Q: What does SevenNet-l3i5 (machine-learned potential) give for AlNbO<sub>4</sub> [Cmmm] (uniaxial strain ε = +2% along [001]) (remark: without LO-TO splitting)?
A: The highest zone-center phonon frequency is 773 cm⁻¹.

Task: estimate the MACE-MPA-0 (machine-learned potential) result for RuNiSi<sub>4</sub> [R-3m] (remark: without LO-TO splitting).
Answer: highest zone-center phonon frequency 343 cm⁻¹